First-principles data

r2SCAN predicts that the (101̄2) surface plane of Ca6 Mn1 N5 (P6₃/mcm, #193) (top layer Ca, then N, from the bulk band edges) has an electron affinity χ of 1.07 eV.
r2SCAN predicts that the (100) surface plane of ordered inverse spinel Mg₂SnO₄ (P4₁22, #91) (top layer half a layer of O, then half a layer of Mg, half a layer of O and MgSn, from the bulk band edges) has an electron affinity χ of 3.03 eV.